harmonic transition-state theory on RPBE//rev-vdW-DF2 predicts that the reaction SiH3N(CH3)2* → N(CH3)2* + SiH3* on Si-terminated MnP-type RhSi(011) (axes b < a < c) precovered with 10.1 F per nm² (1.58 nm² cell) (remark: the layer has a lower arrangement that the search missed; the barrier may be far too high, as the path may not begin at the reactant's lowest pose; the surface itself rearranges; counts from the reactant's rearranged layer; the top may be too high, as its layer is in a higher form than the reactant's; may include a further rebuilding of the surface; any barrier to entering the layer is left out; only an estimate, as no saddle converged; may be too fast, as any rise to the separated fragments isn't counted; further bonds break past the saddle) has a common logarithm of the reaction probability per surface collision from the gas phase at 300 °C, layer blocking not included of -11.9.
harmonic transition-state theory on r²SCAN+rVV10//rev-vdW-DF2 gives HCOOH* dissociation into CHOH* + O* on the Ir(111) surface at an acac coverage of 3.1 nm⁻² (1.61 nm² cell, acac: acetylacetonate) (remark: the same calculation in rev-vdW-DF2 missed its lab check on clean surfaces' barriers; the layer has a lower arrangement that the search missed; counts from the reactant's rearranged layer; the top may be too high, as its layer is in a higher form than the reactant's; the search may have missed a lower arrangement of the layer) a common logarithm of the reaction probability per surface collision from the gas phase at 300 °C, layer blocking not included of -12.6.
harmonic transition-state theory on r²SCAN+rVV10//rev-vdW-DF2 gives CH₃CH₂OH* → CH₂CH₂OH* + H* on ethylbenzene-precovered Mo(110) (1.7 molecules/nm²) (1.75 nm² cell, PhEt: ethylbenzene) (remark: the same calculation in rev-vdW-DF2 missed its lab check on clean surfaces' barriers; the search may have missed a lower arrangement of the layer; any barrier to entering the layer is left out) a common logarithm of the reaction probability per surface collision from the gas phase at 300 °C, layer blocking not included of -2.5.
harmonic transition-state theory on optB88-vdW//rev-vdW-DF2 gives the dissociation of adsorbed W(C₆H₆)₂ into adsorbed W(C₆H₆) and C₆H₆ on the Si-terminated (112) surface of tetragonal WSi₂ (remark: the same calculation in rev-vdW-DF2 missed its lab check on barriers; the path may rise further; the barrier may be far too high, as the path may not begin at the reactant's lowest pose; only an estimate, as no saddle converged) a log10 of the probability of reaction per surface impingement from the gas at 300 °C of -10.2.
harmonic transition-state theory on RPBE//rev-vdW-DF2 gives the reaction CoCp2* → Co(Cp)* + (Cp)* on Co/Si-terminated CoSi(100) precovered with 20.5 Co per nm² (1.56 nm² cell) (remark: may include the slab's own magnetism; the path may rise further; only an estimate, as no saddle converged; may be too fast, as any rise to the separated fragments isn't counted) a log10 of the probability of reaction per surface impingement from the gas at 300 °C of -16.8.
harmonic transition-state theory on rev-vdW-DF2 gives C₂H₂* → 2 CH* at the Al/Co-terminated CoAl(110) surface covered beforehand by 4.4 CO per square nanometre (0.91 nm² cell) (remark: this method missed its lab check on clean surfaces' barriers; any barrier to entering the layer is left out) a common logarithm of the reaction probability per surface collision from the gas phase at 300 °C, layer blocking not included of 0.0.
harmonic transition-state theory on RPBE//rev-vdW-DF2 gives the reaction Ru(EtCp)(dmpd)* → Ru(CH3C(CH)CHC(CH2)CH3)(EtCp)* + H* on Ru(10-15) precovered with 11.8 H per nm² (1.69 nm² cell, dmpd: 2,4-dimethylpentadienyl) (remark: may be too fast, as any rise to the separated fragments isn't counted) a common logarithm of the reaction probability per surface collision from the gas phase at 300 °C, layer blocking not included of -7.4.
harmonic transition-state theory on optB88-vdW//rev-vdW-DF2 gives the reaction TiCpCl3* → TiCpCl2* + Cl* on Al-terminated γ-TiAl(110) precovered with 17.5 Al per nm² (1.37 nm² cell) (remark: the same calculation in rev-vdW-DF2 missed its lab check on clean surfaces' barriers; may be too fast, as any rise to the separated fragments isn't counted) a log10 of the probability of reaction per surface impingement from the gas at 300 °C of 0.0.
harmonic transition-state theory on r²SCAN+rVV10//rev-vdW-DF2 predicts that the dissociation of adsorbed Ni(CH₂CHCH₂)₂ into adsorbed Ni(CH₂CHCH₂) and CH₂CHCH₂ on the Ni/Si-terminated NiSi(111) surface bearing 5.2 I atoms per nm² (1.16 nm² cell) (remark: the same calculation in rev-vdW-DF2 missed its lab check on clean surfaces' barriers; the saddle has no imaginary mode on a rigid slab; the surface itself rearranges; may be too fast, as any rise to the separated fragments isn't counted) has a common logarithm of the reaction probability per surface collision from the gas phase at 300 °C, layer blocking not included of -0.3.
harmonic transition-state theory on r²SCAN+rVV10//rev-vdW-DF2 gives the reaction CoCp(CO)2* → Co(CO)2* + (Cp)* on Si-terminated CoSi2(111) precovered with 6.1 Co per nm² (1.49 nm² cell) (remark: the same calculation in rev-vdW-DF2 missed its lab check on clean surfaces' barriers; may include the slab's own magnetism; may be too fast, as any rise to the separated fragments isn't counted; DFT didn't follow the whole path) a log10 of the probability of reaction per surface impingement from the gas at 300 °C of 0.0.
harmonic transition-state theory on RPBE//rev-vdW-DF2 gives the reaction SiH3N(CH3)2* → SiH2N(CH3)2* + H* on Si-terminated NbSi2(10-12) precovered with 13.7 Si per nm² (1.53 nm² cell) (remark: the layer has a lower arrangement that the search missed; the barrier may be too high, as the path starts above the reactants' lowest state; may be too fast, as any rise to the separated fragments isn't counted) a log10 of the probability of reaction per surface impingement from the gas at 300 °C of -11.8.
harmonic transition-state theory on r²SCAN+rVV10//rev-vdW-DF2 gives CH₃OH* → CH₂OH* + H* on Rh(211) at a MeCp precoverage of 1.7 nm⁻² (1.78 nm² cell) (remark: the same calculation in rev-vdW-DF2 missed its lab check on clean surfaces' barriers; the layer has a lower arrangement that the search missed; any barrier to entering the layer is left out; the slab's lower magnetic state isn't used) a common logarithm of the reaction probability per surface collision from the gas phase at 300 °C, layer blocking not included of -0.1.
harmonic transition-state theory on RPBE//rev-vdW-DF2 predicts that the reaction Pt(CH3)2(CO)2* → Pt(CH3)2(CO)* + CO* on Si-terminated PtSi(011) (axes b < a < c) precovered with 17.7 Pt per nm² (1.58 nm² cell) (remark: may be too fast, as any rise to the separated fragments isn't counted) has a log10 of the probability of reaction per surface impingement from the gas at 300 °C of -0.7.
harmonic transition-state theory on r²SCAN+rVV10//rev-vdW-DF2 gives H loss from Si₃H₈* to give SiH₃SiH₂SiH₂* and H* on the Si-terminated (101̄2) facet of TaSi₂ already carrying 15.7 F adatoms per nm² (1.53 nm² cell) (remark: the same calculation in rev-vdW-DF2 missed its lab check on clean surfaces' barriers; the layer has a lower arrangement that the search missed; the surface itself rearranges; counts from the reactant's rearranged layer; the search may have missed a lower arrangement of the layer; may include a further rebuilding of the surface) a common logarithm of the reaction probability per surface collision from the gas phase at 300 °C, layer blocking not included of -8.5.
harmonic transition-state theory on rev-vdW-DF2 predicts that Br loss from MoBr₄* to give MoBr₃* and Br* on the Si-terminated (110) facet of Mo₃Si already carrying 5.9 I adatoms per nm² (1.35 nm² cell) (remark: this method missed its lab check on clean surfaces' barriers; any barrier to entering the layer is left out; may be too fast, as any rise to the separated fragments isn't counted) has a common logarithm of the reaction probability per surface collision from the gas phase at 300 °C, layer blocking not included of -7.6.
harmonic transition-state theory on RPBE//rev-vdW-DF2 gives the reaction NiCp(NO)* → Ni(cyclo[CCHCHCHCH])(NO)* + H* on Si-terminated NiSi2(111) precovered with 7.8 H per nm² (1.15 nm² cell) (remark: the surface itself rearranges; the layer rearranges into a higher form than its reference, and a lower one may exist; may be too fast, as any rise to the separated fragments isn't counted) a common logarithm of the reaction probability per surface collision from the gas phase at 300 °C, layer blocking not included of -26.9.
harmonic transition-state theory on RPBE//rev-vdW-DF2 gives H loss from SiH₃N(CH₃)₂* to give SiH₂N(CH₃)₂* and H* on the Si-terminated (112) facet of tetragonal-phase MoSi₂ already carrying 5.6 I adatoms per nm² (1.24 nm² cell) (remark: the surface itself rearranges; the layer rearranges into a higher form than its reference, and a lower one may exist; the search may have missed a lower arrangement of the layer; any barrier to entering the layer is left out; may be too fast, as any rise to the separated fragments isn't counted) a common logarithm of the reaction probability per surface collision from the gas phase at 300 °C, layer blocking not included of -26.8.
harmonic transition-state theory on RPBE//rev-vdW-DF2 gives Cl loss from RuCl₂(CO)₃* to give RuCl(CO)₃* and Cl* on the Al-terminated (100) facet of RuAl already carrying 14.9 Al adatoms per nm² (1.07 nm² cell) (remark: the layer is metastable; a lower path, on which other bonds change too, may exist; may be too fast, as any rise to the separated fragments isn't counted) a log10 of the probability of reaction per surface impingement from the gas at 300 °C of 0.0.
harmonic transition-state theory on RPBE//rev-vdW-DF2 gives the reaction Ni(CH2CHCH2)(Cp)* → Ni(cyclo[CCHCHCHCH])(CH2CHCH2)* + H* on Ni-terminated δ-Ni2Si(100) (axes b < a < c) precovered with 3.8 Cl per nm² (1.05 nm² cell) (remark: the layer rearranges into a higher form than its reference, and a lower one may exist; may be too fast, as any rise to the separated fragments isn't counted) a common logarithm of the reaction probability per surface collision from the gas phase at 300 °C, layer blocking not included of -20.1.
harmonic transition-state theory on rev-vdW-DF2 gives the elementary step RuF₅* → RuF₄* + F* on RuSi(110) (CsCl structure, Ru/Si termination) precovered with 14.4 Si nm⁻² (0.97 nm² cell) (remark: this method missed its lab check on clean surfaces' barriers; no saddle was found on the path; may be too fast, as any rise to the separated fragments isn't counted; further bonds break past the saddle) a log10 of the probability of reaction per surface impingement from the gas at 300 °C of 0.0.
harmonic transition-state theory on rev-vdW-DF2 gives the reaction Cu(dmap)2* → Cu(CH₃N(CH₃)CH₂CH(CH₂)O)(dmap)* + H* on Al-terminated θ-CuAl₂(001) precovered with 2.7 CH₃CH(CH₂)CH₃ per nm² (1.83 nm² cell, dmap: 1-dimethylamino-2-propoxide) (remark: this method missed its lab check on clean surfaces' barriers; the surface itself rearranges; the layer rearranges into a higher form than its reference, and a lower one may exist; the search may have missed a lower arrangement of the layer; any barrier to entering the layer is left out; may be too fast, as any rise to the separated fragments isn't counted) a common logarithm of the reaction probability per surface collision from the gas phase at 300 °C, layer blocking not included of 0.0.